Compound; Symmetry; System; Method; Remark; Energy of substitution [eV]
cobalt disilicide; I4/mmm; Al_Si, biaxial ε∥ = -1.2% on (001), doping level 1/16; PBE; -; 0.20
orthorhombic barium bromide; Pnma; Se_Br (3-fold site), 1 of 16 replaced; PBEsol; -; 2.68
tin nitride; P31c; S_N (site 4 of 4), 1 of 16 replaced; SevenNet-0+D3(BJ) (machine-learned potential); -; -0.94
ordered Cd0.5Hg0.5Te; P3m1; Zn_Hg, 1 of 9 replaced; PBEsol; -; -0.44
TiAl2; Cmmm; Ta_Ti, 1 of 12 replaced; r²SCAN+SOC; doubtful: it includes the strain energy of another functional's geometry; 0.45
Ge3Si3N8; C2; C substituting for N (site 2 of 4), 1 in 16; MACE-MPA-0+D3(BJ) (machine-learned potential); -; 2.46
1T-hafnium diselenide; P-3m1; N_Se, 1 of 18 replaced; rev-vdW-DF2; doubtful: it includes the strain energy of another functional's geometry; 0.14
Zr4Ni2N; Fd-3m; Ti substituting for Zr (6-fold site), 1 in 16; r2SCAN; -; 0.00